## beta-Si$_{3}$N$_{4}$, S at the N position (S$_\text{N}$), N 2c site on the threefold axis, +1 charge state, free-carrier scattering neglected, defect concentration 1 × 10²⁰ cm⁻³, directionally averaged
PBEsol (partly with r²SCAN force constants) + T-matrix and Boltzmann transport results
remark: the same calculation in r2SCAN missed its lab check on dopants that give free carriers; this method makes the pure crystal's conductivity far too high
lattice thermal conductivity at 300 K (with only the defect's mass change): 136 W/(m K)

## GaN, Mo at the Ga position (Mo$_\text{Ga}$), q = +3, defect density 1×10²⁰ cm⁻³, without phonon-carrier scattering, orientational average
HSE06 (partly with r²SCAN force constants) + T-matrix and Boltzmann transport results
remark: the same calculation in r2SCAN missed its lab check on dopants that give free carriers; the defect's scattering is probably a little low; from a small supercell, whose images affect the defect strongly
lattice thermal conductivity at 300 K (free paths limited by boundaries to 20 nm): 14.8 W/(m K)
lattice thermal conductivity at 300 K (free paths limited by boundaries to 100 nm): 30.6 W/(m K)
lattice thermal conductivity at 300 K (free paths limited by boundaries to 1000 nm): 62.6 W/(m K)

## 4H-SiC, Co at the Si position (Co$_\text{Si}$), 4H polytype, Si(h) site, q = +1, no phonon-carrier scattering, defect concentration 1×10²⁰ cm⁻³, directionally averaged
PBEsol (partly with r²SCAN force constants) + T-matrix and Boltzmann transport results
remark: the same calculation in r2SCAN missed its lab check on dopants that give free carriers; the defect's scattering is probably a little low; from a small supercell, whose images affect the defect strongly
lattice thermal conductivity at 300 K (with only the defect's force-constant change): 327 W/(m K)

## AlN, Cr at the Al position (Cr$_\text{Al}$), charge state +1, 2 unpaired electrons, free-carrier scattering neglected, defect concentration 1 × 10²⁰ cm⁻³, directionally averaged
r²SCAN + T-matrix and Boltzmann transport results
remark: this method missed its lab check on dopants that give free carriers; leaves out scattering by the defect's spin or reorientation
lattice thermal conductivity at 300 K (with only the defect's mass change): 242 W/(m K)

## ZnInGaO4 in R3m, Cr on Zn's site, ordered model, charge +2, 2 unpaired electrons, no free-carrier scattering, 1e20 defects/cm³, averaged over directions
HSE06 (partly with r²SCAN force constants) + T-matrix and Boltzmann transport results
remark: the same calculation in r2SCAN missed its lab check on dopants that give free carriers; the defect's scattering is probably a little low; leaves out scattering by the defect's spin or reorientation; the real, disordered material conducts heat much less well
lattice thermal conductivity at 300 K (with only the defect's force-constant change): 21.3 W/(m K)

## zinc-blende GeSi in F-43m, Au on Si's site, ordered model, charge -1, no free-carrier scattering
r²SCAN + T-matrix and Boltzmann transport results
remark: this method missed its lab check on dopants that give free carriers; rough, as its electronic state depends on the k-points; the real, disordered material conducts heat much less well; sensitive to a small gap between the defect's levels
lattice thermal conductivity at 300 K (1e17 defects/cm³): 123 W/(m K)
lattice thermal conductivity at 300 K (1e18 defects/cm³): 103 W/(m K)
lattice thermal conductivity at 300 K (1e19 defects/cm³): 65.2 W/(m K)
lattice thermal conductivity at 300 K (1e20 defects/cm³): 26.4 W/(m K)

## BN in F-43m, Y on B's site, neutral, 1e20 defects/cm³
r²SCAN + T-matrix and Boltzmann transport results
remark: this method missed its lab check
lattice thermal conductivity at 300 K (with only the defect's mass change): 343 W/(m K)
lattice thermal conductivity at 300 K (with only the defect's force-constant change): 291 W/(m K)

## Ge, substitutional Pt atom (Pt$_\text{Ge}$), charge state 0, 1×10²⁰ defects per cm³
PBEsol (partly with r²SCAN force constants) + T-matrix and Boltzmann transport results
remark: the same calculation in r2SCAN missed its lab check; rough, as its electronic state depends on the k-points; the host's gap nearly or wholly closes in this functional; rough, as an atom is too loosely held to be harmonic; the force constants are rough
lattice thermal conductivity at 300 K (free paths limited by boundaries to 20 nm): 5.16 W/(m K)
lattice thermal conductivity at 300 K (free paths limited by boundaries to 100 nm): 8.55 W/(m K)
lattice thermal conductivity at 300 K (free paths limited by boundaries to 1000 nm): 11.1 W/(m K)

## InP, O at the P position (O$_\text{P}$), charge state +1, free-carrier scattering neglected, defect concentration 1 × 10²⁰ cm⁻³
PBEsol (partly with r²SCAN force constants) + T-matrix and Boltzmann transport results
remark: the same calculation in r2SCAN missed its lab check on dopants that give free carriers; the defect's scattering is probably a little low; the change in the bonds probably reaches beyond the atoms calculated
lattice thermal conductivity at 300 K (with only the defect's force-constant change): 34.0 W/(m K)

## monoclinic Ga$_{2}$O$_{3}$, spherical average
r²SCAN + Boltzmann transport (3- and 4-phonon and isotope scattering) results
remark: not checked against measurements
lattice thermal conductivity at 300 K (free paths limited by boundaries to 20 nm): 6.16 W/(m K)
lattice thermal conductivity at 300 K (free paths limited by boundaries to 100 nm): 10.2 W/(m K)
lattice thermal conductivity at 300 K (free paths limited by boundaries to 1000 nm): 15.5 W/(m K)

## monoclinic HfO$_{2}$ in P2$_{1}$/c, No. 14, P at the Hf position (P$_\text{Hf}$), charge -1, P relaxed off the site, no free-carrier scattering, 1e20 defects/cm³, axes a < b < c
PBEsol (partly with r²SCAN force constants) + T-matrix and Boltzmann transport results
remark: the same calculation in r2SCAN missed its lab check on dopants that give free carriers; the defect's scattering is probably a little low; the host's anharmonic force constants fit less well than usual
lattice thermal conductivity at 300 K (along a): 11.1 W/(m K)
lattice thermal conductivity at 300 K (along b): 12.6 W/(m K)
lattice thermal conductivity at 300 K (perpendicular to a and b): 9.59 W/(m K)

## alpha-BeO, interstitial Li atom (Li$_\text{i}$), q = +1, defect density 1×10²⁰ cm⁻³, without phonon-carrier scattering, orientational average
r²SCAN + T-matrix and Boltzmann transport results
remark: this method missed its lab check on dopants that give free carriers; the defect's scattering is probably a little low
lattice thermal conductivity at 300 K (with only the defect's force-constant change, as if it had no mass): 246 W/(m K)